Computed values

| Formula | Space group | Case | Functional | Remark | Result |
|---|---|---|---|---|---|
| polar orthorhombic (Pca21) HfO2 with Ba on 3.12% of the cation sites and compensating vacancies on 1.56% of the O sites | - | (111) film, -2% biaxial strain, Hf31BaO63 SQS cell, single domain, axis 1 = long axis, axis 3 ∥ P (fluorite reference) | r2SCAN+rVV10 | not checked against measurements | C44 98 GPa; C55 102 GPa; C66 136 GPa |
| EtOH adsorbed on bare AlN(10-10) | - | 1.08 intact molecules per nm² | r2SCAN+rVV10 | not checked against measurements; at best metastable, as a reacted form is lower in r2SCAN+rVV10 | adsorption energy E_ads (negative = exothermic) -1.75 eV |
| gas-phase dissociative electron attachment e⁻ + SnH2Me → SnHMe⁻ + H | - | - | r2SCAN-D4//ωB97X-D3(BJ) | not checked against measurements | thermochemical reaction threshold ΔE(0 K) 1.02 eV |
| AlNi | #221 | slip along [001] on the (100) plane | r2SCAN meta-GGA | not checked against measurements | γ_us (normal relaxation only) 1635 mJ/m²; fraction of the full slip at which the generalized stacking fault energy peaks, relaxed only along the normal 0.5; peak restoring shear stress from the GSFE curve, normal-only relaxation 19.53 GPa |